Computed values

Si-I, Ga–Zn defect pair (Ga(Si)–Zn(Si)), in its lowest form at each charge by r²SCAN → relaxation volume at charge -1, Fermi level at the top of the valence band 6.4 Å³, V_rel (q = -1, EF = CBM) 9.3 Å³, strain derivative of the defect formation energy, dE_f/dε, for biaxial tension in the (001) plane, q = -1, EF at the VBM -49 meV/%, strain derivative of the defect formation energy for uniaxial stress along [110] (tensile strain positive), charge state -1, EF at the VBM, minimum over defect orientations -68 meV/%, maximum strain derivative of the defect formation energy over orientations, uniaxial tension along [110], charge state -1, Fermi level at the VBM 22 meV/%
monoclinic Ga₂O₃, Mg substituting for Ga (Mg(Ga)), in its lowest form at each charge by HSE (remark: not checked against measurements) → relaxation volume ΔV_rel of the 0 charge state 4.1 Å³
θ-CuAl2 (I4/mcm), Li on Cu's site by r²SCAN (remark: not checked against measurements) → relaxation volume 1.7 Å³, dE_f/dε for biaxial strain in the (001) plane, tension positive -30 meV/%, strain derivative of the defect formation energy under uniaxial tension along [100] -9 meV/%
Al₃Ti intermetallic (I4/mmm), Ti monovacancy (V(Ti)), D022 structure by r²SCAN → relaxation volume V_rel calculated with a supercell of 108 lattice sites -2.3 Å³
Hf (P6₃/mmc), N interstitial defect (Nᵢ), most stable site, N next to 6 Hf by r²SCAN (remark: rough, from a coarse k-mesh) → relaxation volume 4.0 Å³
w-AlN, C interstitial defect (Cᵢ), in its lowest form at each charge by DD-r2SCAN (remark: not checked against measurements) → relaxation volume at charge +1, Fermi level at the top of the valence band 13.1 Å³, V_rel (q = +1, EF = CBM) 20.2 Å³, strain derivative of the defect formation energy, dE_f/dε, for biaxial tension in the (001) plane, q = +1, EF at the VBM -160 meV/%, strain derivative of the defect formation energy for uniaxial stress along [100] (tensile strain positive), charge state +1, EF at the VBM, minimum over defect orientations -71 meV/%, maximum strain derivative of the defect formation energy over orientations, uniaxial tension along [100], charge state +1, Fermi level at the VBM -28 meV/%
bixbyite In₂O₃, Cu interstitial defect (Cuᵢ), in the lowest form on its migration path by r²SCAN (remark: not checked against measurements) → relaxation volume at charge +1, Fermi level at the top of the valence band 11.7 Å³, V_rel (q = +1, EF = CBM) 17.1 Å³
FeSi-type CoSi, P substituting for Co (P(Co)) by RPBE (remark: not checked against measurements) → relaxation volume 8.1 Å³, lowest (most negative or least positive) strain derivative of the formation energy among defect orientations, (001) biaxial tension -196 meV/%, upper bound over defect orientations of the formation energy change per unit tensile biaxial strain in the (001) plane -74 meV/%, lowest slope of formation energy vs. tensile strain among defect orientations, uniaxial stress along [100] -83 meV/%, dE_f/dε for uniaxial stress ∥ [100] (ε > 0 in tension, max. over orientations) 5 meV/%
Si2N2O (Cmc21), interstitial B, in the lowest form on its migration path by HSE (remark: not checked against measurements) → relaxation volume at charge -1, Fermi level at the top of the valence band 11.2 Å³, V_rel (q = -1, EF = CBM) 1.9 Å³
zinc-blende GaAs (F-43m), Zn interstitial defect (Znᵢ), in the lowest form on its migration path by r²SCAN (remark: this method missed its lab check) → relaxation volume at charge +2, Fermi level at the top of the valence band 18.8 Å³, V_rel (q = +2, EF = CBM) 54.3 Å³
α-Al₂O₃ (R-3c), F interstitial defect (Fᵢ), in the lowest form on its migration path by GGA-PBEsol (remark: not checked against measurements) → relaxation volume at charge -1, Fermi level at the top of the valence band 8.6 Å³, V_rel (q = -1, EF = CBM) 0.4 Å³
4H-SiC (P63mc), interstitial Pd, in the lowest form on its migration path by HSE (remark: a rival form or path lies close; not checked against measurements) → relaxation volume ΔV_rel of the 0 charge state 19.5 Å³
zinc-blende AlAs, O substituting for As (O(As)), in its lowest form at each charge by HSE (remark: not checked against measurements) → relaxation volume at charge +1, Fermi level at the top of the valence band -19.8 Å³, V_rel (q = +1, EF = CBM) -23.2 Å³, strain derivative of the defect formation energy, dE_f/dε, for biaxial tension in the (001) plane, q = +1, EF at the VBM 98 meV/%, strain derivative of the defect formation energy for uniaxial stress along [110] (tensile strain positive), charge state +1, EF at the VBM, minimum over defect orientations 4 meV/%, maximum strain derivative of the defect formation energy over orientations, uniaxial tension along [110], charge state +1, Fermi level at the VBM 92 meV/%
beta-Si3N4 (P63/m), Cd on Si's site, in its lowest form at each charge by DD-r2SCAN (remark: the spin is unsure; not checked against measurements) → relaxation volume ΔV_rel of the 0 charge state 15.7 Å³
indium gallium zinc oxide InGaZnO₄ (P2/m), vacancy–vacancy defect pair (V(O)–V(Zn)), with its cations ordered, in its lowest form at each charge by HSEsol (remark: not checked against measurements) → relaxation volume at charge +2, Fermi level at the top of the valence band 2.7 Å³, V_rel (q = +2, EF = CBM) 10.0 Å³, strain derivative of the defect formation energy, dE_f/dε, for biaxial tension in the (001) plane, q = +2, EF at the VBM -39 meV/%, strain derivative of the defect formation energy under uniaxial tension along [100], charge state +2, Fermi level at the VBM -80 meV/%
rock-salt TiN, Si substituting for Ti (Si(Ti)) by r²SCAN (remark: not checked against measurements) → relaxation volume -2.7 Å³, dE_f/dε for biaxial strain in the (001) plane, tension positive 79 meV/%, strain derivative of the defect formation energy under uniaxial tension along [100] 33 meV/%